Simulation summary

crystal; space group; system; method; largest lasting moment of a d shell in the paramagnet [μB]; largest instantaneous moment of a d shell [μB]
V8Ga2C3N3; P-3m1; Fe substituting for Ga, 25% Fe; PBEsol+DMFT; 1.748; 2.421
MnS2; P-3m1; sheet, 2 layers; PBEsol+DMFT; 2.944; 3.211
CrSnO₂; P6₃/mmc; V_Sn× center, 32-atom supercell; PBEsol+DMFT; 2.942; 3.083
FeCoPd₂Ni₅; Cm; -; PBEsol+DMFT; 2.703; 2.878